Simulation summary

Compound  Space group  System  Method  Remark  Result
cadmium mercury zinc selenide Cd₂HgZnSe₄  Cm  +2% biaxial strain in the (001) plane  PBE0@PBE  -  calculated Eg (direct) 1.259 eV
AlBN₂  Aem2  -  LDA  doubtful: it includes the strain energy of another functional's geometry  heat of formation -1.27 eV atom⁻¹
barium zirconium titanium oxide Ba₂ZrTiO₆  P4/mmm  -1.5% biaxial strain in the (001) plane  PBEsol  -  V/N 13.4 A^3/atom
silver arsenide Ag₅As  R32  -1.6% biaxial strain in the (0001) plane  PBE+D3  -  DOS at EF 0.332 states/eV per atom
H₂MnO₂  C2/m  +2% uniaxial strain along [100], other dimensions held  rev-vdW-DF2  -  mean distance to the closest neighbouring atom 1.223 Å; shortest H–neighbor distance in the first coordination shell 0.980 Å; maximum distance from H to its first-shell neighbors 0.980 Å
beryllium zinc sulfide BeZn₃S₄  P3m1  -  PBEsol+D3  -  CBM effective mass 0.20 m0
Ir2PtNiSi4  Pm  -  SevenNet-0 (machine-learned potential)  -  V/N 14.3 A^3/atom
intermetallic Ir₃Pt  Cmmm  +0.8% uniaxial strain along [100]  PBE  -  a-axis lattice constant 5.541 Å; unit-cell edge length b 7.759 Å; cell length c 2.760 Å; density 21.60 g cm⁻³; mean distance to the closest neighbouring atom 2.754 Å; shortest Ir–neighbor distance in the first coordination shell 2.754 Å